Computed values

1. AlB5N6 in C2, no. 5, (100) surface plane, thickness t = 11.9 Å: TASK theoretical smallest direct gap 3.263 eV
2. CdZn2S3 in Imm2, no. 44: rev-vdW-DF2 theoretical smallest direct gap 1.432 eV